First-principles data

Task: estimate the GGA-PBE result for α-Ta5Si3 (No. 140).
Answer: formation energy -0.61 eV per atom
When it is measured, the formation enthalpy is -0.412 eV/atom (298 K).

Q: What does PET-OMat-S (machine-learned potential) give for Au3Se2 (No. 113)?
A: The formation energy is 0.12 eV per atom.

Q: What does r2SCAN meta-GGA give for VRuSi (No. 216)?
A: The formation energy is -0.31 eV per atom.

Task: estimate the GGA-PBE result for V3Fe2Cd6Al2 (I-43m).
Answer: formation energy 0.16 eV per atom

Q: What does DFT-LDA give for TiOHCl (Pmm2) (remark: doubtful: it includes the strain energy of another functional's geometry)?
A: The formation energy is -1.55 eV per atom.

Task: estimate the PET-MAD-S 1.6 (machine-learned potential) result for SiGe5P8 (No. 6).
Answer: formation energy 0.20 eV per atom

Task: estimate the r2SCAN meta-GGA result for In3P2As (P-3m1).
Answer: formation energy -0.11 eV per atom

Task: estimate the r2SCAN meta-GGA result for GeSSe (P3m1) (remark: doubtful: it includes the strain energy of another functional's geometry).
Answer: formation energy -0.18 eV per atom

Task: estimate the PET-OMat-S (machine-learned potential) result for PdNi3 (No. 225).
Answer: formation energy 0.11 eV per atom

Task: estimate the PET-OMat-S (machine-learned potential) result for Pd2GeSi (Pmc21).
Answer: formation energy -0.47 eV per atom

Q: What does GGA-PBEsol give for CaAl2HfO6 (No. 121)?
A: The formation energy is -3.18 eV per atom.

Task: estimate the GGA-PBEsol result for Pb3Si (No. 156).
Answer: formation energy 0.45 eV per atom

Q: What does vdW-DF give for HfNbC2 (No. 123)?
A: The formation energy is -0.89 eV per atom.

Task: estimate the PET-OMat-S (machine-learned potential) result for A15 Nb3Rh.
Answer: formation energy -0.29 eV per atom

Task: estimate the PW91 result for Sr2HfTiO6 (Amm2) (remark: doubtful: it includes the strain energy of another functional's geometry).
Answer: formation energy -3.25 eV per atom

Q: What does RPBE give for Nb2O5 (Pmmn) (remark: doubtful: it includes the strain energy of another functional's geometry)?
A: The formation energy is -2.55 eV per atom.
Experimentally, Nb2O5 (phase not stated) has a formation enthalpy of -455.2 kcal/mol (298 K, combustion calorimetry).